[DFT-PBEsol] Pd₂AgSn₂ in P3̄m1, No. 164, substitutional Ga impurity at the Sn site (Ga_Sn), 1 in 12: density of electronic states g(E) within roughly 0.4 eV on either side of the Fermi level = 0.312 states/eV per atom
[HISS] La₄Bi₂AsN₂ in C2/m, No. 12, substitutional Sb impurity at the Bi site (Sb_Bi), 1 in 6: density of electronic states g(E) within roughly 0.4 eV on either side of the Fermi level = 0.249 states/eV per atom
[r²SCAN+rVV10] PdPtGe in I4̄m2, No. 119: density of electronic states g(E) within roughly 0.4 eV on either side of the Fermi level = 0.290 states/eV per atom
[DFT-HSE06] TiCrAs in P6̄2m, No. 189, neutral As antisite on the Ti site (As_Ti), 27-atom cell: density of electronic states g(E) within roughly 0.4 eV on either side of the Fermi level = 0.329 states/eV per atom, spin polarization around the Fermi energy = -1.38 %, M_tot per cell = 18.15 μB, largest atomic spin magnetic moment = 2.958 μB
[r²SCAN-L] AgZn2 in P63/mmc (remark: doubtful): density of electronic states g(E) within roughly 0.4 eV on either side of the Fermi level = 0.213 states/eV per atom
[MS-B86bl] Cr₂₃C₆ in Fm3̄m, No. 225, substitutional Re impurity at the Cr site (Re_Cr) (12-fold site), 1 in 23: density of electronic states g(E) within roughly 0.4 eV on either side of the Fermi level = 0.787 states/eV per atom
[DFT-r2SCAN] ScZnVO₄ in Imma, No. 74, substitutional N impurity at the O site (N_O) (next to 2 Sc, 1 V and 1 Zn), 1 in 16 (remark: doubtful: the cells may differ in a second way, such as a distortion that only some of them made, so their differences needn't come from the stated change): density of electronic states g(E) within roughly 0.4 eV on either side of the Fermi level = 0.081 states/eV per atom
[vdW-DF-C09] La4Ni3O8 in I4/mmm, Fe substituting for Ni (site 1 of 2), 1 in 6: density of electronic states g(E) within roughly 0.4 eV on either side of the Fermi level = 0.359 states/eV per atom, spin polarization around the Fermi energy = -51.85 %, M_tot per cell = 5.661 μB, largest atomic spin magnetic moment = 2.900 μB